Computed values

V11W2 (space group R-3m) | DFT-r2SCAN | ρλ along the worst axis 22.2 ×10⁻¹⁶ Ω m² | spin polarization P of the electric current 5 %
Ag4AlAu7 (space group P-3m1) | DFT-r2SCAN | ρλ along the worst axis 15.2 ×10⁻¹⁶ Ω m²
NiPt5 (space group C2/m) | DFT-r2SCAN | ρλ along the worst axis 10.0 ×10⁻¹⁶ Ω m² | spin polarization P of the electric current 6 %
VFe2Ir (space group P4/mmm) | DFT-r2SCAN | ρλ along the worst axis 9.95 ×10⁻¹⁶ Ω m² | spin polarization P of the electric current -48 %